the GaAl₂PSb₂(100) surface (space group Imm2) (6.3 Å slab) was studied in r2SCAN+SOC (remark: doubtful: it includes the strain energy of another functional's geometry), where its surface energy equals 0.69 J/m2.
the TiNi₂CuAl₂(010) surface (space group Amm2) (6.3 Å slab) was studied in MACE-MPA-0 (machine-learned potential), where its surface energy equals 1.50 J/m2.
the V₇W₆(101̄1) surface (space group R3̄m) (4.2 Å slab) was studied in PBEsol, where its surface energy equals 3.28 J/m2.
the HfPt₂(110) surface (space group I4/mmm) (12.1 Å slab) was studied in r2SCAN, where its surface energy equals 1.52 J/m2.